MgAgVO₄ [I4̄] by mBJ (remark: doubtful) → orientationally averaged effective hole mass (harmonic average) 2.983 m0
BaAgPO₄ [I4̄] by r2SCAN+D3(BJ) → orientationally averaged effective hole mass (harmonic average) 6.058 m0
SnSiO₄ [P222₁] by GGA-PBEsol → orientationally averaged effective hole mass (harmonic average) 2.946 m0
Cd₃Al₂Te₆ [R3] by r2SCAN+D4 → orientationally averaged effective hole mass (harmonic average) 0.543 m0
Rb₂NaLiSe₂ [P4̄m2] by LDA → orientationally averaged effective hole mass (harmonic average) 0.932 m0
CsYIn2Br6 [R3] by r²SCAN → orientationally averaged effective hole mass (harmonic average) 1.029 m0, elastic stiffness c11 15.46 GPa, elastic stiffness c12 15.63 GPa, elastic stiffness c13 9.41 GPa, elastic stiffness c33 9.91 GPa, elastic stiffness c44 4.12 GPa
CdGa₂O₄ [P4̄2m] by mBEEF (remark: doubtful) → orientationally averaged effective hole mass (harmonic average) 0.952 m0
In4GeP2S [I-42m] by mBEEF → orientationally averaged effective hole mass (harmonic average) 0.161 m0
Ca₃BBiO₃ [P6₃/mmc] by LDA → orientationally averaged effective hole mass (harmonic average) 0.486 m0
Mg3BeN2O [P4/mmm] by rMGGAC (remark: doubtful) → orientationally averaged effective hole mass (harmonic average) 1.210 m0
Ba2Ca2BiTe2Br [I4/mmm] by AM05 → orientationally averaged effective hole mass (harmonic average) 0.288 m0
In₂Al₅As₇ [I4̄m2] by GGA-PBEsol → orientationally averaged effective hole mass (harmonic average) 0.181 m0, GH 35.11 GPa, isotropic Young's modulus in the Voigt–Reuss–Hill (VRH) scheme 89.73 GPa, elastic stiffness c11 122.0 GPa, elastic stiffness c12 29.35 GPa